Computed values

compound	system	functional	remark	E_seg^FS (substitutional site in bulk W → as-cleaved surface site, negative = bound) [eV]
ruthenium at the Σ5 (210)[001] symmetric tilt grain boundary in bcc tungsten	one solute atom per 0.90 nm²	r2SCAN	not checked against measurements	-1.78